Calculated properties

[DFT-PBEsol] WMo₂S₄TeSe, 2D sheet: ΔE_mix vs. isostructural 2D WMo₂S₄Se₂ and 2D WMo₂S₄Te₂ = 6.948 meV/atom